Simulation summary

r²SCAN predicts that ordered Si0.5Ge0.4Sn0.1 [Cm, No. 8] has a lattice constant a of 13.19 Å, a lattice constant b of 3.981 Å and a lattice constant c of 9.771 Å.
r²SCAN predicts that Ge7Si5 [Pm] has a lattice constant a of 6.816 Å, a lattice constant b of 3.938 Å and a lattice constant c of 9.641 Å.
r²SCAN predicts that Pd2LaBaAs2 [P-3m1, No. 164] has a lattice constant a of 4.380 Å and a lattice constant c of 8.787 Å.
r²SCAN predicts that Cu3SbS4 [P-43m, No. 215] has a lattice constant a of 5.373 Å.
r²SCAN predicts that Cd substituting for Ag (site 1 of 3) in CsAg3F6 [P1] (1 in 9) has a lattice constant a of 6.095 Å, a lattice constant b of 6.127 Å, a lattice constant c of 6.182 Å and a mean distance from the doped site to its 6 nearest neighbours of 2.230 Å.
r2SCAN+rVV10 predicts that Ir substituting for Hg in HgO [P3221] (8.33% Ir) has a lattice constant a of 3.607 Å, a lattice constant c of 8.711 Å, a mean distance from the doped site to its 2 nearest neighbours of 1.955 Å and a change in volume per atom of -0.541 %.
r²SCAN predicts that SnAu2Mg4 [R-3m, No. 166] has a lattice constant a of 4.637 Å and a lattice constant c of 23.52 Å.
r2SCAN+rVV10 predicts that PbAt2 [Cmc21] has a lattice constant a of 4.608 Å, a lattice constant b of 7.984 Å, a lattice constant c of 14.52 Å, a density of 7.798 g/cm³, a mean distance to the nearest neighbour of 3.311 Å and a mean distance from At to its 3 nearest neighbours of 3.312 Å.
r²SCAN gives scandium digermanide [Cmcm, No. 63] a lattice constant a of 3.872 Å, a lattice constant b of 15.05 Å and a lattice constant c of 3.785 Å.
r²SCAN gives chalcopyrite copper gallium selenide [I-42d, No. 122] a lattice constant a of 5.610 Å and a lattice constant c of 11.10 Å. In the lab, it shows a = 5.614, c = 11.03 Å (chalcopyrite, 298 K).
r²SCAN gives a Ca atom occupying a Mg lattice site in Ga3Pd2RhMg3 [P-62m, No. 189] (sublattice concentration 1/9) a lattice constant a of 7.012 Å, a lattice constant c of 3.542 Å, a mean distance from the doped site to its 13 nearest neighbours of 3.108 Å and a change in volume per atom of 4.908 %.
r²SCAN gives a Cs atom occupying a Ba lattice site in BaH2Sn2O4 [P2_1/m, No. 11] (sublattice concentration 1/4) a lattice constant a of 7.287 Å, a lattice constant b of 5.780 Å, a lattice constant c of 7.823 Å, a mean distance from the doped site to its 5 nearest neighbours of 2.973 Å and a change in volume per atom of 2.027 %.